First-principles data

Within HSE06, monoclinic indium aluminum oxide InAl3O6 [Cm] (lattice fixed to that of InGa3O6) is found to have a calculated smallest direct gap of 4.425 eV. rhombohedral lanthanum scandium aluminum oxide LaScAl2O6 [R32] was studied in SevenNet-l3i5 (machine-learned potential), where its volume equals 10.5 Å³/atom. An isolated sheet of SiP was studied in r2SCAN+D3(BJ), where its calculated band gap equals 2.16 eV. Within PBE+D3(BJ), orthorhombic Sb2SSeI2 [Pmn21] is found to have an energy of formation of -0.51 eV/atom.